## Ru (ruthenium metal) (space group P63/mmc, hexagonal), solute W on the (0001) surface, unreconstructed, with the A step (close-packed, with a square microfacet), on the vicinal (01-19) surface with terraces 10.5 Å wide on average, between A and B steps in turn, one W per 8.1 Å of step, with W in place of a top-layer Ru atom in the terrace's middle
r2SCAN+rVV10 on rescaled PBEsol geometries results
W site moment, m(W): 0.0 μB

## amorphous GaZnO_x (Ga/Zn = 5/1), O atom (bonded to 2 Ga and 1 Zn; 3.58 Å from the defect) at an O vacancy (charge 0; the missing O was bonded to 3 Ga; nearest metals Ga at 1.6 Å, Ga at 1.7 Å, Ga at 2.1 Å, Zn at 2.8 Å and Ga at 3.0 Å)
HSE06 on r2SCAN geometries results
remark: such values missed their lab check; a learned potential made the glass; the sign means little, as η is near 1
¹⁷O quadrupolar coupling constant C_Q: 5.54 MHz

## free-standing (101) slab of polar orthorhombic (Pca21) ZrO2 with 8 cation layers, polar axis c, at +1.5% biaxial strain, bare
r2SCAN+rVV10 results
remark: not checked against measurements; it may have no barrier to the lower form; only metastable
cation sublattice layer spacing L7–L8 (L1 at the positive face of the polarization P): 1.676 angstrom

## wurtzite gallium(III) nitride, Sn–Fe complex (Sn_Ga–Fe_Ga), charge +1, spin 5/2, about Cs symmetry, nucleus: N with 3 Ga at 1.95 Å and 1 Fe at 1.96 Å, 1.96 Å from the atom with the most spin, mean of 2 alike
DD-PBE0 on HSE06 geometries results
¹⁴N isotropic hyperfine coupling constant: 4.59 MHz
dipolar hyperfine coupling T of ¹⁴N (A∥ = A_iso + 2T): 1.00 MHz
¹⁴N NQCC: -0.73 MHz
Voronoi spin population of the atom: 0.178 electrons

## one S atom on free-standing graphene with a single C vacancy whose 3 rim atoms are replaced by N, where it lands
rev-vdW-DF2 on r2SCAN+rVV10 geometries results
net spin moment: 0.97 μB

## non-crystalline Na2Si2O5, reaction Na-O + NH3 → Na-NH2 + H-O of one molecule with one Na-O bond, mean over 3 typical bonds
rev-vdW-DF2 on r2SCAN+rVV10 geometries results
remark: barely checked against measurements; a learned potential made the glass; probably about 0.2 eV too low, to judge by coupled cluster on molecules; the search is unsure in glasses with a metal; many such bonds gave no path; at some sites the attacked bond doesn't fully break; a higher saddle may lie on the way; at some sites it includes a lasting rearrangement of the glass
ΔE‡ (relative to the separated gas molecule and glass): 1.95 eV

## TiN(111) with Ti termination, clean, etch step CH3F(g) → CH3 (on 3 Ti) + F (on 3 Ti) (CH3F breaking its C-F bond), 0.93 nm² cell
r2SCAN+rVV10 results
remark: not checked against measurements; its electronic state is in doubt; r2SCAN+rVV10's magnetism here may be an artefact
reactant adsorption energy before reaction (negative means binding): -0.52 eV
energy of the product relative to the separated reactants: -4.73 eV

## clean m-HfO2(-111) surface with an adsorbed Mg_2 cluster, lowest form found, unreacted with the surface
HSE06+D3(BJ)//r2SCAN+rVV10 results
remark: the same calculation in r2SCAN+rVV10 missed its lab check
average binding energy per atom of the supported cluster, free-atom reference (positive = bound): 0.99 eV

## tetragonal (P42/nmc) HfO2 with Gd on 12.5% of the cation sites and F on 6.25% of the anion sites, stress-free, one quasi-random Hf28Gd4O60F4 cell
r2SCAN+rVV10 results
remark: the tetragonal cell is distorted, and is tetragonal only on average
volume/cation: 34.10 Å³

## Sn_i in amorphous La2O3, charge +2, Fermi level at mid-gap, mean over cells' lowest sites
DD-PBE0 on r2SCAN geometries results
remark: not checked against measurements; a learned potential made the glass; the glass settled further in some cells; this method may prefer other sites
solution energy referenced to the isolated Sn atom: -3.94 eV

## h-BN (space group P63/mmc), Si on B's site next to Si on B's site, at the measured lattice, charge +1, spin 1/2, about C1 symmetry, nucleus: Si with 3 N at 1.69 to 1.71 Å, part of the defect and with the most spin
r2SCAN on HSE06 geometries results
remark: the isotropic part lacks core polarization
isotropic ²⁹Si hyperfine parameter A_iso: -895 MHz
²⁹Si anisotropic HFCC A_aniso (A∥ = A_iso + 2A_aniso): -61.2 MHz

## ferroelectric orthorhombic (Pca2_1) ZrO2 (001) film sandwiched between short-circuited NiO2-terminated LaNiO3(001) electrodes, 8 cation planes thick, cubic perovskite LaNiO3 strained to fit the film, abrupt single-domain model, polarization counted from cubic fluorite
HSE06 band edges on the r2SCAN+rVV10 line-up results
remark: this method missed its lab check; the electrode is strained by up to 5.7%; an electrode reconstructed; sensitive to spin; carriers spilled into the film in r2SCAN+rVV10, so barriers and fields reflect a pinned band edge, not the interface
n-type Schottky barrier with polarisation pointing away from the interface: 4.75 eV
Schottky barrier for electrons ΦBn (P toward the contact): 4.60 eV
depth of the valence-band maximum below the electrode Fermi level (P away from the interface): 0.80 eV
hole SBH at the interface on the head side of the polarization vector: 0.95 eV